Computed values

Formula & Space group & Functional & Result & lab value \\
\hline
GaSb-I & - & LDA & volume 27.6 Å³ per atom & - \\
SiC & P-6m2, hexagonal & PET-OMat-S (machine-learned potential) & formation energy 1.05 eV per atom & SiC (phase not stated): formation enthalpy = -65.3 kJ/mol (298 K) \\